Calculated properties

TASK on r2SCAN geometries run on Ga-substituted 3C-SiC (F-43m, 1.56% of the C sublattice, dopant concentration 7.6×10²⁰ cm⁻³), neutral dopants in a periodic supercell, undoped r2SCAN lattice parameters, without SOC (remark: not checked against measurements) finished: computed mean energy of the lowest minority-spin impurity band in the gap (above the valence band edge) = 1.05 eV, computed bottom of the lowest minority-spin impurity band in the gap (above the valence band edge) = 0.88 eV, computed top of the lowest minority-spin impurity band in the gap (above the valence band edge) = 1.51 eV, filling of the lowest minority-spin impurity band in the gap = 96 %, share on Ga of the lowest minority-spin impurity band in the gap = 32 %, share on Ga's neighbors of the lowest minority-spin impurity band in the gap = 26 %
TASK on r2SCAN geometries run on 4H-SiC:N (P63mc, 1.56% of Si sites, [N] = 7.6×10²⁰ cm⁻³), ordered array of neutral impurities on quasi-cubic (k) sites, 4 nearest-neighbor C, pure host's r2SCAN lattice, local symmetry C_1h, spin-orbit coupling neglected (remark: not checked against measurements; another form is close in energy, and other methods may prefer it) finished: computed mean energy of the lowest minority-spin impurity band in the gap (above the valence band edge) = 0.21 eV, computed bottom of the lowest minority-spin impurity band in the gap (above the valence band edge) = 0.06 eV, computed top of the lowest minority-spin impurity band in the gap (above the valence band edge) = 0.40 eV, filling of the lowest minority-spin impurity band in the gap = 100 %, share on N of the lowest minority-spin impurity band in the gap = 18 %, share on N's neighbors of the lowest minority-spin impurity band in the gap = 26 %